According to HISS, a-In-Zn-O (In:Zn = 2:1) containing an O_i defect (at a site where it rests at charge 0 as a peroxide ion, with O bonded to Zn at 2.02 Å, In at 2.31 Å, and O bonded to In at 2.12 Å, Zn at 2.15 Å, Zn at 2.16 Å, Fermi level at the conduction band minimum, against ½O2) (remark: a learned potential made the glass; not checked against measurements, and a related check on crystals missed; one site in one model; includes a lasting rearrangement of the glass) has a formation energy (charge -2) of -1.10 eV. At the rev-vdW-DF2 level, atomic H adsorbed on Rh(211) precovered with 5.6 Cl per nm² (1.07 nm² cell) (remark: this method missed its lab check on clean surfaces) shows a formation energy (against H2(g)) of -0.38 eV and a change in adsorption energy from the clean surface (positive if weaker) of 0.18 eV. According to ωB97M-V/SMD//B3LYP-D4 with 12 explicit outer waters, the aqueous equilibrium [Ge(H2O)4]²⁺ + F⁻ ⇌ [GeF(H2O)2]⁺ + 2 H2O (remark: this method missed its lab check; the method's mean absolute error on like measurements is 2.5 log units) has a log10 of the binding constant at 25 °C of 8.8 and a standard Gibbs energy of reaction at 25 °C of -50.3 kJ/mol. At the r2SCAN meta-GGA level, Ta impurity in VN in P-6m2 (element-rich limits at μi = μi(pure element) or where a vacancy formation energy reaches zero, other compounds neglected) (remark: not checked against measurements; this route is in doubt) shows an equilibrium activation energy of diffusion as an interstitial, from its most stable site (V-rich) of 12.69 eV and an equilibrium activation energy of diffusion as an interstitial, from its most stable site (N-rich) of 15.40 eV. According to LAK on r²SCAN geometries, an O atom (bonded to 2 Ga and 1 Zn; 3.02 Å from the defect) at an O vacancy (charge +2; the missing O was bonded to 4 Zn; nearest metals Zn at 2.4 Å, Zn at 2.8 Å, Zn at 3.0 Å, Zn at 3.1 Å and Ga at 3.6 Å) in amorphous In-Ga-Zn oxide (In:Ga:Zn = 1:3:6) (remark: such values missed their lab check; a learned potential made the glass; includes a lasting rearrangement of the glass) has a quadrupole coupling C_Q of ¹⁷O of 5.11 MHz. According to harmonic transition-state theory on optB88-vdW//rev-vdW-DF2, the reaction Ru(CH2CHCHCH2)(PhEt)* → Ru(CH2CHCHCH)(PhEt)* + H* on Ru(0001) precovered with 10.1 H per nm² (1.59 nm² cell, PhEt: ethylbenzene) (remark: the same calculation in rev-vdW-DF2 missed its lab check on clean surfaces' barriers; an adsorbate's ring lies on the surface, and has nearly left its metal; the search may have missed a lower arrangement of the layer; may be too fast, as any rise to the separated fragments isn't counted) has a log10 of the forward rate constant in s⁻¹ (200 °C) of 5.6, a log10 of the forward rate constant in s⁻¹ (300 °C) of 6.8 and a log10 of the forward rate constant in s⁻¹ (400 °C) of 7.6. According to HSE06 on r²SCAN geometries, an H atom (neighbours Ga at 1.54 Å (which has 3 O); nearest O at 2.27 and 2.75 Å) at an O vacancy holding one H (charge 0; as H on metal; the missing O was bonded to 2 In and 1 Ga; nearest metals In at 2.0 Å, Ga at 2.2 Å, Ga at 2.9 Å, In at 3.3 Å and In at 3.6 Å) in amorphous oxide of In and Ga in the atomic ratio 3:1 (remark: a learned potential made the glass; it may ionize in a larger cell; this form is never the stable one in HSE06) has a net s spin on the atom (in its PAW sphere) of 0.008 electrons. According to DFT (PBEsol), barium-doped Hf0.5Zr0.5O2 in the polar Pca2_1 phase, Ba on 6.25% of cation sites with compensating V_O on 3.12% of O sites ((001) film, biaxial strain ε = -2%, one Hf15Zr15Ba2O62 quasirandom cell, lowest-lying unconstrained +P to −P path found, 32 f.u.) (remark: not checked against measurements; the path passes a structure below both polar states) has a switching barrier of 11.3 meV per formula unit.